DFT results

Crystal	Case	Method	Remark	Result
amorphous In-Ga-Zn oxide (In:Ga:Zn = 1:3:2)	Ga atom (neighbours O at 1.86, 1.86 and 1.88 Å; nearest metal Zn at 3.05 Å; 1.71 Å from the defect) with the most spin in its sphere at an O vacancy (charge +1; the missing O was bonded to 1 In, 1 Ga and 1 Zn; nearest metals Ga at 1.7 Å, Zn at 2.0 Å, In at 2.5 Å, Ga at 3.1 Å and In at 3.4 Å)	HSE06 on r²SCAN geometries	a learned potential made the glass; this form is never the stable one in HSE06	l = 0 component of the spin population in the atom's PAW augmentation sphere 0.081 electrons; spin-up minus spin-down p occupancy of the atom's PAW sphere 0.092 electrons; d-projected spin population within the atomic PAW sphere 0.015 electrons
amorphous multicomponent oxide with In, Ga and Zn cations in a mole ratio of 1:1:4	Zn atom (neighbours O at 1.94, 1.94 and 1.95 Å; H at 1.72 Å; nearest metal Zn at 3.00 Å; 1.72 Å from the defect) at interstitial H (charge 0; as H on metal; nearest metals Zn at 1.7 Å, Zn at 1.8 Å, Ga at 3.1 Å, Ga at 3.2 Å and Zn at 3.7 Å)	LAK on r²SCAN geometries	a learned potential made the glass; the structure isn't a minimum in HSE06; this form is never the stable one in HSE06	l = 0 component of the spin population in the atom's PAW augmentation sphere 0.003 electrons; spin-up minus spin-down p occupancy of the atom's PAW sphere 0.026 electrons; d-projected spin population within the atomic PAW sphere 0.048 electrons
amorphous multicomponent oxide with In, Ga and Zn cations in a mole ratio of 1:2:1	O atom (neighbours Ga at 1.89 Å (which has 5 O), Ga at 1.98 Å (5 O), In at 2.16 Å (5 O); 2.41 Å from the defect) at interstitial H (charge 0; as H on metal; nearest metals Ga at 1.7 Å, Ga at 2.7 Å, In at 2.9 Å, Ga at 3.0 Å and Ga at 3.1 Å)	HSE06 on r²SCAN geometries	a learned potential made the glass; this form is never the stable one in HSE06	l = 0 component of the spin population in the atom's PAW augmentation sphere 0.003 electrons; spin-up minus spin-down p occupancy of the atom's PAW sphere 0.063 electrons
amorphous oxide of In and Zn in the atomic ratio 2:1	In atom (neighbours O at 2.12, 2.14, 2.14, 2.14 and 2.18 Å; nearest metal Zn at 3.18 Å; 4.81 Å from the defect) at an O vacancy holding one H (charge 0; as H on metal; the missing O was bonded to 2 In and 1 Zn; nearest metals In at 2.0 Å, In at 2.0 Å, Zn at 3.0 Å, Zn at 3.3 Å and In at 3.7 Å)	LAK on r²SCAN geometries	a learned potential made the glass; it may ionize in a larger cell; this form is never the stable one in HSE06	l = 0 component of the spin population in the atom's PAW augmentation sphere 0.002 electrons; spin-up minus spin-down p occupancy of the atom's PAW sphere 0.000 electrons; d-projected spin population within the atomic PAW sphere 0.000 electrons